Calculated properties

MACE-MPA-0 (machine-learned potential) run on HfRh4In2Si [P4/mmm] finished: mean atomic volume = 15.9 Å³/atom